First-principles data

Formula & Space group & Functional & Formation energy from the elements [eV/atom] \\
\hline
LaCeCu2Sn2 & P-3m1 & MACE-MPA-0 (machine-learned potential) & -0.54 \\